First-principles data

When orthorhombic FeSb2S4 (Pnma) (at 9 GPa) is calculated with DFT-PBEsol (remark: doubtful), the longest Fe bond length in the first coordination shell is 2.292 angstrom and the (V − V_0)/V_0 is -10.13 %.
We ran DFT-PBE on monoclinic intermetallic Fe3CoNi8 (P2/m) (+0.75% uniaxial strain along [001]) and found that its longest Fe bond length in the first coordination shell is 2.541 angstrom and its average transverse strain is -0.243 %.